Calculated properties

Sc₅B₁₀C₄ (P2/m) by DFT (r2SCAN) -> density ρ 3.45 g/cm^3, E_compound − E_competing phases 20 meV per atom, crystal binding energy relative to isolated atoms 6.61 eV/atom, DOS(E_F) 0.24 per eV per atom
Rb₂NaNiCl₆ (Fm-3m) by r2SCAN+rVV10 -> density ρ 3.14 g/cm^3, crystal binding energy relative to isolated atoms 3.26 eV/atom, DOS(E_F) 0.474 per eV per atom
K₂PdTeO₅ (Cmcm) by DFT (r2SCAN) -> density ρ 4.95 g/cm^3, E_compound − E_competing phases -5 meV per atom, crystal binding energy relative to isolated atoms 3.82 eV/atom
cinnabar-type HgSe (P3221) by r2SCAN+D4 -> density ρ 8.68 g/cm^3, E_compound − E_competing phases -157 meV per atom; vs lab value: HgSe (zincblende, F-43m): density = 8.24 g/cm³